DFT results

r2SCAN predicts that monoclinic Ca6Se3Te2S (C2/m) has a directionally averaged hole effective mass (harmonic mean) of 0.431 m₀, a frequency of the highest optical mode at Γ in the computed cell of 250.8 cm^-1 and an alloy formation enthalpy from the R-3m parent compounds Ca2SeTe and Ca2SeS of 19.18 meV/atom.

r2SCAN predicts that rhombohedral BeCd2Zn5Te8 (R3m) has a directionally averaged hole effective mass (harmonic mean) of 0.319 m₀.

AK13 predicts that CaCu2SiS4 (I-42m) has a directionally averaged hole effective mass (harmonic mean) of 1.157 m₀.

rVV10 predicts that monoclinic Ge2TiF8 (C2/m) has a directionally averaged hole effective mass (harmonic mean) of 1.193 m₀.

LMBJ gives rhombohedral NaCa2CsCl6 (R3) (remark: doubtful) a directionally averaged hole effective mass (harmonic mean) of 3.539 m₀.

WC predicts that rhombohedral CsKH2 (R3m) has a directionally averaged hole effective mass (harmonic mean) of 0.834 m₀.

LDA predicts that cubic NaPbIrH6 (F-43m) (remark: doubtful) has a directionally averaged hole effective mass (harmonic mean) of 2.094 m₀.

LAK predicts that trigonal RbSnP (P3m1) has a directionally averaged hole effective mass (harmonic mean) of 0.445 m₀.

PBEsol+U predicts that rhombohedral SrGeF6 (R-3m) has a directionally averaged hole effective mass (harmonic mean) of 2.801 m₀, a G_Hill of 19.97 GPa, a Hill-averaged Young's modulus of 54.11 GPa, an elastic tensor component C11 of 79.72 GPa and an elastic tensor component C12 of 57.45 GPa.

r2SCAN+D3(BJ) gives rhombohedral BiAs3S2Te4 (R3m) a directionally averaged hole effective mass (harmonic mean) of 0.236 m₀.

r2SCAN+D4 gives rhombohedral BaPO3 (R3m) (remark: doubtful) a directionally averaged hole effective mass (harmonic mean) of 6.575 m₀.

r2SCAN gives monoclinic SnHfSi2O8 (C2/m) a directionally averaged hole effective mass (harmonic mean) of 1.516 m₀, a G_Hill of 142.4 GPa, a Hill-averaged Young's modulus of 362.3 GPa, a ν_VRH of 0.272 and a longitudinal wave speed c_L in a polycrystal of 8.255 km/s.